DFT results

chalcopyrite As₂BeSi, chromium-on-beryllium substitution by hybrid DFT (HSE06) => transition level ε(0/+) measured from the VBM 0.32 eV, transition level ε(0/+) measured down from the CBM 1.34 eV, transition level ε(-/0) measured from the VBM 1.27 eV, transition level ε(-/0) measured down from the CBM 0.39 eV
ordered Cd₀.₈Zn₀.₂Te in R3m, nitrogen-on-tellurium substitution, 3a (0, 0, 0.95) by r2SCAN+rVV10 with HSE06 band edges => transition level ε(-/0) measured from the VBM 0.06 eV, transition level ε(-/0) measured down from the CBM 1.51 eV
AlGaO₄Zn in Imma, gallium vacancy by r2SCAN with HSE06 band edges => transition level ε(3-/2-) measured from the VBM 2.98 eV, transition level ε(3-/2-) measured down from the CBM 2.12 eV
SrMg3SiN4 in I41/a, Al on Si's site by hybrid DFT (HSE06) (remark: further charges may be stable) => transition level ε(-/0) measured from the VBM 0.35 eV, transition level ε(-/0) measured down from the CBM 3.42 eV
GaS₆Y₃ in Cmc2₁, sulfur vacancy, site multiplicity 8, Wyckoff letter b, coordinates 0.16, 0.03, 0.29 by hybrid DFT (HSE06) (remark: further charges may be stable) => transition level ε(+/2+) measured from the VBM 2.50 eV, transition level ε(+/2+) measured down from the CBM 0.59 eV, transition level ε(0/+) measured from the VBM 2.84 eV, transition level ε(0/+) measured down from the CBM 0.25 eV
Hf₃Lu₄O₁₂ in P1̄, lutetium self-interstitial by r2SCAN with HSE06 band edges (remark: further charges may be stable) => transition level ε(2+/3+) measured from the VBM 4.52 eV, transition level ε(2+/3+) measured down from the CBM 1.68 eV, transition level ε(+/2+) measured from the VBM 4.67 eV, transition level ε(+/2+) measured down from the CBM 1.53 eV
RhF3 in R-3c, Cl on F's site by hybrid DFT (HSE06) => transition level ε(0/+) measured from the VBM 0.07 eV, transition level ε(0/+) measured down from the CBM 3.08 eV
As₂Ca₂Mg in Cmc2₁, calcium self-interstitial by hybrid DFT (HSE06) => transition level ε(+/2+) measured from the VBM 1.81 eV, transition level ε(+/2+) measured down from the CBM 0.09 eV, transition level ε(0/+) measured from the VBM 1.87 eV, transition level ε(0/+) measured down from the CBM 0.02 eV
T2-MgAl2C2 in P-3m1, Be on Al's site by hybrid DFT (HSE06) => transition level ε(-/0) measured from the VBM 0.02 eV, transition level ε(-/0) measured down from the CBM 2.47 eV
LiAlGe in F-43m, Mg on Li's site by r2SCAN with HSE06 band edges => transition level ε(0/+) measured from the VBM 0.40 eV, transition level ε(0/+) measured down from the CBM 0.01 eV
potassium beryllium phosphate in Pna2₁, chlorine-on-oxygen substitution, 4a (0.25, 0.04, 0.23) by r2SCAN with HSE06 band edges (remark: further charges may be stable) => transition level ε(-/+) measured from the VBM 4.53 eV, transition level ε(-/+) measured down from the CBM 2.68 eV
Nb₂O₉Sr₄ in P6₃/m, chlorine-on-oxygen substitution, Wyckoff position 12i (0.08, 0.35, 0.6) by hybrid DFT (HSE06) => transition level ε(0/+) measured from the VBM 3.85 eV, transition level ε(0/+) measured down from the CBM 1.56 eV, transition level ε(-/0) measured from the VBM 4.32 eV, transition level ε(-/0) measured down from the CBM 1.10 eV